Within r2SCAN+rVV10, the reaction P=O + NH3 → P(NH2)-OH of one molecule with one P=O bond in phosphosilicate glass (P/Si molar ratio 0.125, simulated as Si₃₂P₄O₇₄) (at one 1.46 Å bond picked as typical, with the attacked P bonded to O at 1.46, O at 1.55, O at 1.57 and O at 1.57 Å, and the double bond's O to 1 P, before the molecule comes) (remark: the glass is a bond-switching model) is found to have a Bader charge on the attacked P atom of 3.78 e and a q_Bader(double-bond O) of -1.48 e.

Within r2SCAN molecular dynamics, one impact of a neutral 6.8 eV Xe atom on bare Pt(111) (incident at 45° from the normal, on a line that passes 1.37 Å from Pt at the top and 0.74 Å from Pt at the top, slab at 0 K) (remark: not checked against measurements; one trajectory, not a mean) is found to have an E_kin(reflected Xe) of 4.11 eV, a kinetic energy of reflected xenon normalised to its impact energy (E/E0) of 60.5 %, an off-normal exit angle of the reflected Xe projectile of 62 ° and an angle between the incoming and outgoing velocity vectors of the reflected xenon of 74 °.

Within rev-vdW-DF2//r2SCAN+rVV10, the etch step (*Si)2(*SiH)Si(OH) + H2O(g) + NH3(g) → (*Si)(*SiH)Si(OH)2 + *SiH + NH3(g) (H2O breaking the Si-Si back bond, with NH3 as the proton's relay) on Si(100)-(2×1):H with one H per dimer atom (simulation box with 1.18 nm² in-plane area) (remark: not checked against measurements) is found to have a total adsorption energy of the two co-adsorbed reactants (negative for exothermic adsorption) of -1.04 eV, a net energy change from isolated reactants to isolated products of -0.32 eV, a reaction energy before product desorption (relative to isolated reactants) of -0.86 eV and a desorption energy of the gas-phase product of 0.54 eV.

A N atom occupying an O lattice site in indium gallium zinc oxide (InGaZnO₄) in P2/m (ordered-cation model, ground-state structure for each q) was studied in r2SCAN meta-GGA (remark: not checked against measurements), where its (0/−) level relative to the valence band maximum equals 1.29 eV, its pressure coefficient of ε(0/-1) − EV equals -7 meV/GPa and its rate of change with pressure of EC − ET for the (0/-1) level equals 27 meV/GPa.

Within r2SCAN meta-GGA, zinc blende GaN co-doped with 8.33% Mg and 4.17% Nb on the cation sites (zero external stress, random alloy modelled by one Ga₄₂Mg₄Nb₂N₄₈ SQS) (remark: not checked against measurements) is found to have an a-axis lattice parameter of 4.532 angstrom.

Y adatom on a free-standing 1H-WS₂ monolayer with a nearest-neighbour S divacancy in the top layer (where the adatom comes to rest after approaching the upper face) was studied in r2SCAN+rVV10, where its QTAIM charge of Y equals 1.58 e, its μ_Y (Hirshfeld) equals 0.26 μB, its total spin moment M_tot equals 1 μB, its minimum Y–W distance equals 2.89 angstrom and its minimum Y–S distance equals 2.93 angstrom.

I atom transfer from adsorbed AlClI to the Al-terminated Al₃Ta(110) surface, leaving AlCl* was studied in optB88-vdW//rev-vdW-DF2 (remark: the same calculation in rev-vdW-DF2 missed its lab check), where its ETS − EIS, with the adsorbed reactant as initial state equals 0.53 eV.

Within PBEsol on r2SCAN geometries, lithium interstitial in amorphous Al₂SiO₅ (ground-state site in each structural model, averaged over models) (remark: not checked against measurements; a learned potential made the glass; charge or spin leaves the guest in some cells) is found to have a (+/0) level relative to the valence band maximum of 3.85 eV.

Within optB88-vdW//r2SCAN+rVV10, HfCl4 adsorbed on a full inhibitor layer of thiophene (bound by thiophene → C4H4S*; 2.7 per nm²) on bare W(110) surface (1.48 nm² of surface per supercell) (remark: not checked against measurements) is found to have an energy of molecular adsorption, with negative values meaning bound of -0.85 eV.

(001)-oriented polar orthorhombic Hf₀.₅Zr₀.₅O₂ (space group Pca2_1) between short-circuited (110)-oriented tungsten electrodes (8 cation planes thick, ordered alloy, bcc W strained to fit the film, abrupt single-domain model, polarization counted from cubic fluorite, with 1/2 N added for each outermost cation at its top interface, at the top electrode) was studied in RPBE on r2SCAN+rVV10 geometries (remark: the same calculation in r2SCAN+rVV10 missed its lab check; includes any change in the interface's bonding), where its ΔΦB for electrons (P away from electrode − P toward electrode) equals -0.05 eV.

Within HSE06 on r2SCAN geometries, an O atom (bonded to 3 Ga; 3.35 Å from the defect) at an O vacancy (charge 0; the missing O was bonded to 2 Ga and 1 Zn; nearest metals Ga at 1.5 Å, Ga at 1.6 Å, Zn at 2.1 Å, Zn at 3.4 Å and Ga at 3.5 Å) in amorphous In-Ga-Zn oxide (In:Ga:Zn = 1:2:1) (remark: such values missed their lab check; a learned potential made the glass) is found to have a ¹⁷O quadrupolar coupling constant C_Q of 5.89 MHz.

Within scalar-relativistic CCSD(T), an isolated pair of neutral B and Ta atoms (lowest electronic state found, classical scattering by the repulsive part of the potential, by centre-of-mass energy) (remark: not checked against measurements; less sure, as one determinant describes the pair poorly) is found to have a momentum-transfer cross section at 100 eV of 2.50 Å², a momentum-transfer cross section at 300 eV of 1.46 Å², a momentum-transfer cross section at 1000 eV of 0.704 Å² and a momentum-transfer cross section at 3000 eV of 0.321 Å².

Within DFT-LDA, polar orthorhombic (Pca21) ZrO2 with Nb on 12.5% of the cation sites and N on 6.25% of the anion sites (stress-free, one quasi-random Zr28Nb4O60N4 cell, single domain, axis 1 the long one and 3 along the polarization as counted from fluorite) (remark: not checked against measurements) is found to have an elastic modulus C11 of 406 GPa, an elastic modulus C22 of 399 GPa, an elastic modulus C33 of 389 GPa, an elastic modulus C23 of 139 GPa, an elastic modulus C13 of 130 GPa and an elastic modulus C12 of 164 GPa.

the gas-phase dissociative ionization e⁻ + MoCl4(OtBu) → MoCl4 + OtBu⁺ (rearranged) + 2 e⁻ was studied in PBE0-D3(BJ)//ωB97X-D3(BJ) (remark: not checked against measurements), where its 0 K thermochemical limit for the reaction equals 8.31 eV.

Within a collision-limit estimate on ωB97M(2)//PBE0-D3(BJ), the gas-phase reaction Ge(OtBu)4 → Ge(OtBu)3 + OtBu (remark: not checked against measurements) is found to have a log10 of the upper-bound first-order rate constant (s⁻¹) in the high-pressure limit at 200 °C of -22.9, a log10 of the upper-bound first-order rate constant (s⁻¹) in the high-pressure limit at 300 °C of -15.1 and a log10 of the upper-bound first-order rate constant (s⁻¹) in the high-pressure limit at 400 °C of -9.7.

the layered Ruddlesden-Popper perovskite Sr₂ZrO₄ (stress-free, space group P42/ncm, the ideal Ruddlesden-Popper cell's axes a ≤ b, single domain at 0 K and fixed strain) was studied in DFT-LDA (remark: not checked against measurements), where its b-axis relative permittivity between −1 and +1 MV/cm equals 25.2, its induced polarisation along the b axis at 1 MV/cm equals 2.14 μC cm⁻² and its stored energy density at 1 MV/cm along the b axis equals 1.07 J/cm³.

the step in which adsorbed ScCl₃ and adsorbed AlCl₂ react to give adsorbed AlCl₃ and adsorbed ScCl₂ on Al/Sc-terminated Al₃Sc(111) was studied in r2SCAN+rVV10//rev-vdW-DF2 (remark: the same calculation in rev-vdW-DF2 missed its lab check; the barrier may be too low, as DFT didn't follow the whole path; the top lies below the separated reactants or products), where its ΔE‡ from the separately adsorbed reactants equals 0.59 eV.

SiCl₂CH₃* dissociation to CH₃* + SiCl₂* on NbSi₂(101̄2)-Si was studied in rev-vdW-DF2, where its C-Si bond length in the transition state (breaking bond) equals 2.25 angstrom, its rigid-slab imaginary frequency at the first-order saddle point, given as a positive number equals 233 cm⁻¹, its q_Bader(ads) at the TS equals -0.68 e and its ZPE(TS) − ZPE(reactant state) equals -0.04 eV.

W at the (10-12)[1-210] symmetric tilt grain boundary in hcp Ru (1.46 solute atoms per nm²) was studied in RPBE (remark: the same calculation in r2SCAN missed its lab check), where its lowest segregation energy E_seg,min with respect to the most stable solute site in bulk Ru (negative if bound) equals -0.17 eV.

Within scalar-relativistic r2SCAN, an isolated pair of neutral Zr and Pb atoms (lowest electronic state found, classical scattering by the repulsive part of the potential, by centre-of-mass energy) (remark: not checked against measurements) is found to have a momentum-transfer cross section at 100 eV of 5.77 Å², a momentum-transfer cross section at 300 eV of 3.65 Å², a momentum-transfer cross section at 1000 eV of 2.08 Å² and a momentum-transfer cross section at 3000 eV of 1.15 Å².

Within PBE0-D3(BJ) on r2SCAN+rVV10 geometries, the reaction Sc-O + H2O → Sc-OH + H-O of one molecule with one Sc-O bond in a-Sc₂O₃ (at one representative 2.14 Å Sc–O bond, attacked Sc coordinated by 6 O, leaving O by 4 Sc at 97°, 98° and 118° to that bond) (remark: not checked against measurements; a learned potential made the glass; other bonds change too; the search is unsure in glasses with a metal) is found to have an energy of the pre-reaction complex relative to the gas-phase molecule and the bare glass of 1.43 eV.

Within r2SCAN meta-GGA, polar orthorhombic (Pca21) HfO₂ ((101) film, biaxial strain ε = +1%, uniform switching, tetragonal pathway) (remark: not checked against measurements) is found to have a polarization switching barrier of 78.2 meV per formula unit and a Ps = ΔP/2 along the c axis of 49.7 μC cm⁻².

gaseous V(NH2)2 (name: diamidovanadium) was studied in binary-encounter-Bethe (BEB) theory on Hartree-Fock orbitals with an ωB97M-V threshold (remark: not checked against measurements; Hartree-Fock's electronic state may differ from DFT's), where its k_ion (Maxwellian electrons, kBT = 2 eV) equals 4.8e-16 m³/s, its k_ion (Maxwellian electrons, kBT = 3 eV) equals 2.9e-15 m³/s, its k_ion (Maxwellian electrons, kBT = 5 eV) equals 1.6e-14 m³/s and its k_ion (Maxwellian electrons, kBT = 10 eV) equals 7e-14 m³/s.

Within rev-vdW-DF2//r2SCAN+rVV10, the reaction N-H* + Hf(OiPr)4 → N-Hf(OiPr)3* + iPrOH (Hf(OiPr)4 = tetraisopropoxohafnium) at a full inhibitor layer of acetylacetone (enol) (bound by Hacac + NH2* → C5H7O2* + NH3; 3.4 per nm²), less one molecule per cell, on amorphous Si3N4 with 4.3 NH2 and 4.3 NH per nm² (1.16 nm² cell) (remark: not checked against measurements; crowded by its periodic images; from a constrained structure, not a true saddle; its edge-sharing tetrahedra may be unusually reactive; one patch of a glass that a learned potential made; the slab has a lower form) is found to have a ΔE‡ (from the adsorbed state) of 2.99 eV.

the aqueous conversion of [BiF(H2O)7]²⁺ (dodecahedral, singlet) to [BiF(H2O)6]²⁺ (pentagonal bipyramidal, singlet) (mass-balanced with liquid-phase water) was studied in LC-ωPBE-D3(BJ)/SMD//B3LYP-D4 with no outer waters (remark: not checked against measurements), where its ΔG° at 25 °C equals 4.8 kJ/mol.

One Ar atom in a-GeS₂ (at the bottleneck of one simulation cell, centered 2.34 Å from the nearest atom of the unperturbed glass, shortest guest–host contact Ar···S 3.11 Å) was studied in r2SCAN+rVV10 (remark: not checked against measurements; a learned potential made the glass; what the saddle joins is unconfirmed; the barrier is only a lower bound for its path), where its activation energy for permeation, from the gas phase to the top of the easiest path through the glass equals 0.62 eV, its energy barrier for diffusion along the easiest path through the glass (highest point minus lowest-energy site) equals 0.81 eV and its zero-point vibrational energy correction to the permeation barrier height equals 0.01 eV.

the bcc W(110)/fcc Cu(111) interface with 7 N atoms/nm² (layers listed bottom to top, 14:18 commensurate supercell, up to 1.3% strain, close-packed directions misaligned by 6° between successive crystals) was studied in r2SCAN meta-GGA (remark: this method missed its lab check; an idealized interface; a lower structure may exist), where its work of separation for the easiest cleavage plane equals 1.96 J m-2.

The reaction Ge2H6(g) → GeH3* + GeH3* (dissociative adsorption; GeH3 goes to the Ge adatom and GeH3 to the Ge rest atom) at an adatom and the nearest rest atom (bare Ge and bare Ge) on clean Ge(111) 2×2 surface with Ge adatoms (slab model with a 1.66 nm² lateral cell) was studied in RPBE//r2SCAN+rVV10 (remark: not checked against measurements), where its adsorption energy before reaction (negative if bound) equals 0.22 eV and its ΔE_rxn from the separated reactants to the product equals -0.58 eV.

A N atom occupying an O lattice site complexed with an interstitial H atom in bixbyite indium sesquioxide (charge +1, spin 1/2, about C1 symmetry, nucleus: O with 4 In at 2.12 to 2.23 Å, 2.89 Å from the atom with the most spin) was studied in HSE06 hybrid DFT (remark: this charge is never the stable one; the sign means little, as η is near 1), where its ¹⁷O quadrupole coupling constant equals -2.14 MHz and its EFG asymmetry parameter η equals 0.92.

Within transition-state theory on HSE06-D3(BJ)//r2SCAN+rVV10, Mo(C6H6)2 adsorbed on a full inhibitor layer of (dimethylamino)trimethylsilane (bound by SiMe3(NMe2) + H* → SiC3H9* + C2H7N; 2.7 per nm²), less one molecule per cell, on amorphous Al₂O₃ surface with an OH density of 7.2 nm⁻² (1.11 nm² of surface per supercell) (remark: not checked against measurements; a structure isn't fully relaxed; one patch of a glass that a learned potential made; the slab has a lower form; with estimated vibrations) is found to have an Arrhenius E_des for intact molecular desorption at 250 °C of 0.98 eV, a log10 k_des (k_des in s⁻¹) for desorption of the intact molecule at 150 °C of 4.8, a log10 k_des (k_des in s⁻¹) for desorption of the intact molecule at 250 °C of 7.0 and a log10 k_des (k_des in s⁻¹) for desorption of the intact molecule at 350 °C of 8.5.

Within optB88-vdW//rev-vdW-DF2, the reaction Ir(cyclo[CCHCHCHCH])(CO)2* → Ir(CO)2* + cyclo[CCHCHCHCH]* on Ir(211) (remark: this method puts whole depositions too far uphill) is found to have a reaction energy relative to isolated adsorbed species, without coadsorbate interactions of 0.12 eV.

Within HSE06 (relaxed in HSE06), an O vacancy occupied by a single H atom in amorphous In-Ga-Zn-O (In:Ga:Zn = 2:3:1) (avg. over sites) (remark: a learned potential made the glass; not checked against measurements) is found to have a ΔEr per H, empty vacancy (charge 0) + H₂(g) → filled vacancy (charge +1), Fermi level at the conduction-band minimum, negative = exothermic of -0.19 eV and a ΔEr per H, empty vacancy (charge +2) + H₂(g) → filled vacancy (charge +1), Fermi level at the conduction-band minimum, negative = exothermic of -0.44 eV.